Computed values

With PET-OMat-S+D3(BJ) (machine-learned potential), we obtain for ordered LiCl0.5I0.5 in I-42d (-1.5% (001) biaxial strain) a strain-induced change in total energy of 0.833 meV atom⁻¹ and an average in-plane stress (tensile positive) of -0.373 GPa.

With PBEsol+DMFT, we obtain for NbTa2Mg3N6 in C2/m a largest long-lived d-shell local moment in the paramagnetic state of 0.139 μ_B, a largest instantaneous d-shell magnetic moment of 1.590 μ_B and a mass enhancement factor of 1.066.